First-principles data

KSrMnTaO6 (F-43m)
functional: r²SCAN+rVV10
remark: with most of the surface rearranged
⟨γ⟩_Wulff: 1.53 J m⁻²
flatness of the equilibrium crystal shape: 1
crystal elongation from the Wulff construction: 1
degree of sphericity of the equilibrium crystal habit: 0.98
5 nm particle formation energy: -2.677 eV atom⁻¹